First-principles data

* CaAu2Al [R-3m]: r2SCAN meta-GGA quadrupole coupling size (Al) 12.3 MHz, highest NQR line (Al) 3.69 MHz
* C12H12MnN10O2 [P21/c]: r2SCAN+rVV10 shifted to the HSE06 gap refractive index at long wavelengths 1.75, electronic permittivity 3.05, refractive index at 589 nm 1.78, birefringence at long wavelengths 0.419, birefringence at 589 nm 0.458, Abbe number 28
* MgZnPdF6 [P-31c, no. 163]: r2SCAN meta-GGA gap slope with pressure 5.6 meV/GPa, theoretical gap slope with log volume -0.53 eV, theoretical least direct gap slope with log volume -0.49 eV, log moment slope with log volume -0.01, hydrostatic bulk modulus 95.1 GPa
* La3Co2(CN)2N [I4/mmm, no. 139]: r2SCAN meta-GGA mean interband ε2 from 800 to 2500 nm 8.2
* Cs3MnCl7 [P4/mbm, no. 127]: r2SCAN+U+rVV10 electron effective mass 7.30 m_e
* TlCeSe2 [R-3m, no. 166]: r2SCAN+rVV10 shifted to the HSE06 gap refractive index at long wavelengths 2.53, electronic permittivity 6.41, refractive index at 589 nm 2.72, birefringence at long wavelengths 0.005, birefringence at 589 nm 0.037, onset of direct absorption at 1 per μm 2.22 eV
* Sc6Sn2P [P-62m]: r2SCAN meta-GGA nearest neighbours (Sc–P) 2.69 Å, nearest neighbours (Sc–Sn) 2.96 Å
* NaGa3O2F6 [P-3m1]: r2SCAN meta-GGA electron effective mass 0.51 m_e
* Cs2USCl5 [I4mm]: HSE06 hybrid DFT theoretical least direct gap 3.12 eV
* LiSeH·H2O [C2/m, no. 12]: r2SCAN+rVV10 mean Bader basin volume (Li) 3.7 Å³, mean Bader basin volume (O) 20.7 Å³, mean Bader basin volume (H) 4.0 Å³, mean Bader basin volume (Se) 38.9 Å³
* CaPd4Al6 [P-6m2, no. 187]: r2SCAN meta-GGA unscreened plasma energy of free electrons 5.24 eV, least unscreened plasma energy over polarisations 4.06 eV, lowest plasmon 2.94 eV, width of clear window above plasmon 0.00 eV, plasmonic quality −ε1/ε2 at 633 nm 1.1, sunlight absorbed by an opaque piece 29 %
* NaBa3TaS6 [R-3c, no. 167]: r2SCAN+rVV10 mean Bader charge (Na) 0.86 e, mean Bader charge (Ba) 1.49 e, mean Bader charge (Ta) 2.27 e, mean Bader charge (S) -1.27 e
* PtIrS4 [C2/m, no. 12]: r2SCAN+rVV10 bulk modulus 75 GPa
* K2FeCl4 [P21, no. 4]: r2SCAN+U+rVV10 electrons per atom (filled shells, K 3p) 6.0, band centre from the valence band top (filled shells, K 3p) -12.60 eV, electrons per atom (filled shells, Fe 3d) 6.2, band centre from the valence band top (filled shells, Fe 3d) -3.65 eV, electrons per atom (filled shells, Cl 3p) 5.7, band centre from the valence band top (filled shells, Cl 3p) -2.54 eV
* C7H10N2 [P21/c, no. 14]: r2SCAN+rVV10 electron effective mass 3.90 m_e
* C7H4N4S [P21/c, no. 14]: r2SCAN+rVV10 field gradient Vzz (S) 16.6 ×10²¹ V/m², field gradient's asymmetry (S) 0.48, quadrupole coupling size (S) 27.8 MHz, highest NQR line (S) 14.4 MHz